Ba2CuUO6 (I4/mmm) | r²SCAN+U | Cu quadrupolar coupling constant CQ (absolute value) 89.4 MHz | highest Cu NQR frequency 44.7 MHz
Ba₂ScAlS₅ (Cmc2₁, orthorhombic) | r²SCAN+rVV10 | Al quadrupolar coupling constant CQ (absolute value) 5.41 MHz | highest Al NQR frequency 1.51 MHz